| Formula | Symmetry | System | expt. | Theory | Result |
|---|---|---|---|---|---|
| Co2ZrSnH6 | Amm2, No. 38 | - | - | DFT (PBEsol) | lattice constant a 4.494 Å; lattice constant b 3.390 Å; lattice constant c 11.09 Å; density 6.564 g/cm³; mean distance to the nearest neighbour 1.719 Å; shortest distance from H to its first shell of neighbours 1.547 Å |
| VSn3S7Se | P3m1, No. 156 | -2% biaxial strain parallel to (0001) | - | rev-vdW-DF2 | lattice constant a 3.550 Å; lattice constant c 23.80 Å; density 4.542 g/cm³; mean distance to the nearest neighbour 2.535 Å; shortest distance from Sn to its first shell of neighbours 2.557 Å; longest distance from Sn to its first shell of neighbours 2.668 Å |
| BaPbSn2O6 | Amm2, No. 38 | +0.8% biaxial strain parallel to (001) | - | DFT (PBE) | lattice constant a 8.380 Å; lattice constant b 5.926 Å; lattice constant c 5.889 Å; density 7.699 g/cm³; mean distance to the nearest neighbour 2.192 Å; shortest distance from Pb to its first shell of neighbours 2.420 Å |
| MgZnO2 | P-4m2 | +2.4% biaxial strain in the (001) plane | - | DFT (PBE) | lattice constant a 3.361 Å; lattice constant c 4.375 Å; density 4.089 g/cm³; mean distance to the nearest neighbour 2.000 Å; shortest distance from Zn to its first shell of neighbours 2.014 Å; longest distance from Zn to its first shell of neighbours 2.014 Å |
| cubic KSF | Fm-3m, No. 225 | -1.5% uniaxial strain parallel to [111] | unstrained K2SiF6 (K2PtCl6 type, Fm-3m): a = 8.17 Å; unstrained K2SiF6 (hieratite, Fm-3m): density 2.665 g/cm³ (synthetic) | DFT (PBEsol) | lattice constant a 8.073 Å; density 2.781 g/cm³; mean distance to the nearest neighbour 1.958 Å; shortest distance from K to its first shell of neighbours 2.851 Å; longest distance from K to its first shell of neighbours 2.889 Å; mean transverse strain 0.452 % |
| Fe3AsO4F3 | R3, No. 146 | - | - | PBE+U | lattice constant a 13.33 Å; lattice constant c 3.758 Å |
| Ni3Sn2Bi2 | Cm, No. 8 | +2% uniaxial strain parallel to [100] | - | DFT (PBE) | lattice constant a 12.94 Å; lattice constant b 4.112 Å; lattice constant c 5.444 Å; density 9.797 g/cm³; mean distance to the nearest neighbour 2.651 Å; shortest distance from Ni to its first shell of neighbours 2.567 Å |
| BaFe12B6 | R-3m, No. 166 | - | - | DFT (PBE) | lattice constant a 9.720 Å; lattice constant c 7.526 Å |
| Pt4SiGe3 | Pm, No. 6 | +3% biaxial strain parallel to (001) | - | r2SCAN meta-GGA | lattice constant a 5.919 Å; lattice constant b 3.785 Å; lattice constant c 5.923 Å; density 12.85 g/cm³; mean distance to the nearest neighbour 2.466 Å; shortest distance from Pt to its first shell of neighbours 2.393 Å |
| MgZnSiO4 | Imma, No. 74 | -1.2% uniaxial strain parallel to [010] | - | r2SCAN meta-GGA | lattice constant a 5.707 Å; lattice constant b 5.705 Å; lattice constant c 8.138 Å; density 4.557 g/cm³; mean distance to the nearest neighbour 1.778 Å; shortest distance from Mg to its first shell of neighbours 2.063 Å |
| HfZr2Nb2O10 | R-3m, No. 166 | -2% biaxial strain parallel to (0001) | - | DFT (PBE) | lattice constant a 3.505 Å; lattice constant c 45.18 Å; density 7.324 g/cm³; mean distance to the nearest neighbour 2.165 Å; shortest distance from O to its first shell of neighbours 2.153 Å; longest distance from O to its first shell of neighbours 2.509 Å |
| CuSn2 | Amm2, No. 38 | at p = 1.5 GPa | - | DFT (PBEsol) | lattice constant a 4.038 Å; lattice constant b 3.317 Å; lattice constant c 19.33 Å; density 7.721 g/cm³; mean distance to the nearest neighbour 2.768 Å; mean distance from the Sn site to its first shell of neighbours 3.068 Å |